When Sc3IrPd2Sn3 (space group P-62m) is calculated with r2SCAN meta-GGA, the DOS at the Fermi level is 0.35 per eV per atom. When Ba2CaPd4Sn3 (space group P-4m2) is calculated with r2SCAN meta-GGA, the DOS at the Fermi level is 0.62 per eV per atom. We ran r2SCAN meta-GGA on Ca2Ga6Al (space group P-3m1) and found that its DOS at the Fermi level is 0.32 per eV per atom. When Ti3Ni2Pd (space group P4/mmm) is calculated with r2SCAN meta-GGA, the DOS at the Fermi level is 0.79 per eV per atom. We ran r2SCAN meta-GGA on Sc2Pd3Sn2 (space group R3m) and found that its DOS at the Fermi level is 0.67 per eV per atom. We ran r2SCAN meta-GGA on TiNiRhSn (space group I-4m2) and found that its DOS at the Fermi level is 0.19 per eV per atom. When TiV2Sb (space group Ama2) is calculated with r2SCAN meta-GGA, the DOS at the Fermi level is 1.06 per eV per atom. We ran r2SCAN+rVV10 on Li3Cr2PaTe6 (space group C2/m) and found that its DOS at the Fermi level is 0.29 per eV per atom. We ran r2SCAN meta-GGA on Ni2HfGe (space group Cmcm) and found that its DOS at the Fermi level is 0.58 per eV per atom. When TaNb2C2 (space group R-3m) is calculated with r2SCAN meta-GGA, the DOS at the Fermi level is 0.32 per eV per atom. When Nb2RhPd (space group P4/mmm) is calculated with r2SCAN meta-GGA, the DOS at the Fermi level is 0.85 per eV per atom. When Nb3GeC2 (space group P6_3/mmc) is calculated with r2SCAN meta-GGA, the DOS at the Fermi level is 0.46 per eV per atom. We ran r2SCAN meta-GGA on Ga (space group Cmce) and found that its DOS at the Fermi level is 0.16 per eV per atom. When MnNi5Se (space group P4/mmm) is calculated with r2SCAN meta-GGA, the DOS at the Fermi level is 0.45 per eV per atom. When Sc2MgPt4In (space group P4/mmm) is calculated with r2SCAN meta-GGA, the DOS at the Fermi level is 0.48 per eV per atom. We ran r2SCAN meta-GGA on Hf4FeRh3 (space group P4/mmm) and found that its DOS at the Fermi level is 0.60 per eV per atom. We ran r2SCAN meta-GGA on Co2CrGa (space group P4/mmm) and found that its DOS at the Fermi level is 0.65 per eV per atom. We ran r2SCAN meta-GGA on La3CuZn3 (space group Imm2) and found that its DOS at the Fermi level is 0.89 per eV per atom. We ran r2SCAN meta-GGA on Cu2CoTi3S8 (space group R-3m) and found that its DOS at the Fermi level is 0.36 per eV per atom. We ran r2SCAN meta-GGA on RuPt6Zn (space group P4/mmm) and found that its DOS at the Fermi level is 0.79 per eV per atom. We ran r2SCAN meta-GGA on HfZnGe (space group P4/nmm) and found that its DOS at the Fermi level is 0.40 per eV per atom. When Hf2IrPd (space group Fm-3m) is calculated with r2SCAN meta-GGA, the DOS at the Fermi level is 0.76 per eV per atom. When Sc5Si3 (space group I4/mcm) is calculated with r2SCAN meta-GGA, the DOS at the Fermi level is 0.74 per eV per atom. We ran r2SCAN+rVV10 on NiPt2Te6 (space group C2/m) and found that its DOS at the Fermi level is 0.32 per eV per atom. We ran r2SCAN meta-GGA on Sr3Pd3Zn (space group Cmcm) and found that its DOS at the Fermi level is 0.42 per eV per atom. We ran r2SCAN meta-GGA on NaNiUS3 (space group Cmcm) and found that its DOS at the Fermi level is 0.29 per eV per atom. We ran r2SCAN meta-GGA on Ba5Pd2 (space group C2/c) and found that its DOS at the Fermi level is 0.64 per eV per atom. We ran r2SCAN meta-GGA on GdFeB4 (space group Pbam) and found that its DOS at the Fermi level is 0.20 per eV per atom. We ran r2SCAN meta-GGA on SrCuAu11 (space group C2/m) and found that its DOS at the Fermi level is 0.24 per eV per atom. When Zr3Ni2Cu4 (space group P-62m) is calculated with r2SCAN meta-GGA, the DOS at the Fermi level is 0.57 per eV per atom. When VAgAu6 (space group P4/mmm) is calculated with r2SCAN meta-GGA, the DOS at the Fermi level is 0.64 per eV per atom. We ran r2SCAN meta-GGA on Sc2GeSe (space group R-3m) and found that its DOS at the Fermi level is 0.15 per eV per atom.